DFT results

Calculations on MgCoRhSi (F-43m) with r²SCAN yield a reflectivity at 450 nm of 46 %, a reflectivity at 550 nm of 52 %, a reflectivity at 633 nm of 52 % and a reflectivity at 650 nm of 53 %. With r2SCAN+rVV10, we obtain for tiemannite (HgSe) a reflectivity at 450 nm of 32 %, a reflectivity at 550 nm of 35 %, a reflectivity at 633 nm of 32 % and a reflectivity at 650 nm of 31 %. With r²SCAN, we obtain for L12 Ir3Ta (#221) a reflectivity at 450 nm of 59 %, a reflectivity at 550 nm of 58 %, a reflectivity at 633 nm of 53 % and a reflectivity at 650 nm of 52 %. Calculations on Y2Hf2N3 (C2/m) with r²SCAN yield a reflectivity at 450 nm of 37 %, a reflectivity at 550 nm of 37 %, a reflectivity at 633 nm of 46 % and a reflectivity at 650 nm of 49 %. Calculations on Ni4MgP3 (#123) with r²SCAN yield a reflectivity at 450 nm of 43 %, a reflectivity at 550 nm of 35 %, a reflectivity at 633 nm of 45 % and a reflectivity at 650 nm of 46 %. Calculations on Cu3Pd2La3 (#63) with r²SCAN yield a reflectivity at 450 nm of 44 %, a reflectivity at 550 nm of 45 %, a reflectivity at 633 nm of 54 % and a reflectivity at 650 nm of 57 %. Calculations on ZnRu5Y6 (#71) with r²SCAN yield a reflectivity at 450 nm of 39 %, a reflectivity at 550 nm of 47 %, a reflectivity at 633 nm of 55 % and a reflectivity at 650 nm of 57 %. Calculations on C54 TiSi2 (#70) with r²SCAN yield a reflectivity at 450 nm of 45 %, a reflectivity at 550 nm of 49 %, a reflectivity at 633 nm of 49 % and a reflectivity at 650 nm of 49 %. With r²SCAN, we obtain for CuRh2La2Ge3 (#38) a reflectivity at 450 nm of 45 %, a reflectivity at 550 nm of 43 %, a reflectivity at 633 nm of 49 % and a reflectivity at 650 nm of 50 %. Calculations on Nb3Ti3Si4 (#38) with r²SCAN yield a reflectivity at 450 nm of 47 %, a reflectivity at 550 nm of 48 %, a reflectivity at 633 nm of 52 % and a reflectivity at 650 nm of 53 %. Calculations on Pt2S3 (#166) with r2SCAN+rVV10 yield a reflectivity at 450 nm of 48 %, a reflectivity at 550 nm of 50 %, a reflectivity at 633 nm of 49 % and a reflectivity at 650 nm of 48 %. Calculations on AuIn5 (C2/m) with r²SCAN yield a reflectivity at 450 nm of 84 %, a reflectivity at 550 nm of 85 %, a reflectivity at 633 nm of 84 % and a reflectivity at 650 nm of 84 %. With r²SCAN, we obtain for Al2Pd3Li3 (#160) a reflectivity at 450 nm of 60 %, a reflectivity at 550 nm of 70 %, a reflectivity at 633 nm of 81 % and a reflectivity at 650 nm of 82 %. With r²SCAN, we obtain for BaPtIn (C2/m) a reflectivity at 450 nm of 44 %, a reflectivity at 550 nm of 50 %, a reflectivity at 633 nm of 53 % and a reflectivity at 650 nm of 53 %. With r²SCAN, we obtain for Ga3YCa (#63) a reflectivity at 450 nm of 39 %, a reflectivity at 550 nm of 48 %, a reflectivity at 633 nm of 51 % and a reflectivity at 650 nm of 51 %. Calculations on AcOsAl4Si2 (P4/mmm) with r²SCAN yield a reflectivity at 450 nm of 51 %, a reflectivity at 550 nm of 49 %, a reflectivity at 633 nm of 48 % and a reflectivity at 650 nm of 48 %. With r²SCAN, we obtain for Sc4GaCBi (Cmcm) a reflectivity at 450 nm of 45 %, a reflectivity at 550 nm of 41 %, a reflectivity at 633 nm of 45 % and a reflectivity at 650 nm of 47 %. With r2SCAN+rVV10, we obtain for MgSr3O (#221) a reflectivity at 450 nm of 45 %, a reflectivity at 550 nm of 36 %, a reflectivity at 633 nm of 37 % and a reflectivity at 650 nm of 37 %. With r²SCAN, we obtain for CeIn2 (Imma) a reflectivity at 450 nm of 52 %, a reflectivity at 550 nm of 53 %, a reflectivity at 633 nm of 53 % and a reflectivity at 650 nm of 53 %. With r²SCAN, we obtain for Cu4Ag3 (C2/m) a reflectivity at 450 nm of 60 %, a reflectivity at 550 nm of 70 %, a reflectivity at 633 nm of 82 % and a reflectivity at 650 nm of 84 %. With r²SCAN, we obtain for InPd7Ca2P3 (#119) a reflectivity at 450 nm of 49 %, a reflectivity at 550 nm of 54 %, a reflectivity at 633 nm of 53 % and a reflectivity at 650 nm of 53 %. Calculations on PtMg3Sc3Si2 (#189) with r²SCAN yield a reflectivity at 450 nm of 54 %, a reflectivity at 550 nm of 49 %, a reflectivity at 633 nm of 48 % and a reflectivity at 650 nm of 51 %. With r²SCAN, we obtain for In3PtPd2Sc3 (#189) a reflectivity at 450 nm of 46 %, a reflectivity at 550 nm of 55 %, a reflectivity at 633 nm of 61 % and a reflectivity at 650 nm of 60 %. With r2SCAN+rVV10, we obtain for Bi3P (#160) a reflectivity at 450 nm of 75 %, a reflectivity at 550 nm of 73 %, a reflectivity at 633 nm of 68 % and a reflectivity at 650 nm of 67 %.